Simulation summary

HSE06 predicts that GeSi8As7 (P2/m) has a calculated min. direct gap of 1.35 eV.

r²SCAN predicts that Al1 As1 Se2 Zn2 (Cmc2₁) has a r2SCAN high-frequency relative permittivity of 6.93.

HSE06 predicts that Ag1 As1 Ga1 In1 S2 (Imm2) has an enthalpy of formation of -0.48 eV/atom.

r²SCAN gives RbNiGa4As2 (R-3m) (spin-orbit: if heavy) a phonon-limited electrical resistivity at room temperature in the lowest-resistivity direction of 16.68 μΩ·cm, a resistivity anisotropy ρ_max/ρ_min of 122.22, a Ziman resistivity ρe-ph at T = 77 K (r²SCAN plus SOC correction, if any) of 3.88 μΩ·cm, a r2SCAN phonon-limited temperature coefficient of resistivity α at room temperature with any correction for spin-orbit coupling of 0.363 % per K, a Drude relaxation time at room temperature (r2SCAN, with any spin-orbit correction) of 19.3 fs and a Drude plasma frequency from r2SCAN, SOC-corrected where applicable of 3.19 eV.

r²SCAN gives As1 Cu1 Mg1 (P4/nmm) a compression modulus of 87 GPa.

r²SCAN+rVV10 predicts that the (211) surface of CdAs2 (I4122) (remark: may be polar) has an E_surf of 0.79 J/m2.

ensemble Monte Carlo (on r²SCAN's valleys corrected by HSE06) gives Ge5 O12 Sn1 (P3̄1m) (bands: hse06, direction: fastest, kelvin: 300, field: 300, length: 50) an electron v_avg from x = 0 to 50 nm under an applied field of 300 kV/cm of 2.45 10⁷ cm/s and a MC-simulated electron mobility μn along the applied field of 460 cm²/(V s).

r²SCAN's bands fitted to HSE06's (with spin-orbit coupling) gives AuAlTe2 (I-42d) (temperature: 600, bands: hse06, carriers: holes, doping: 19) a SOC-included HSE06 gap of the input bands of 1.26 eV.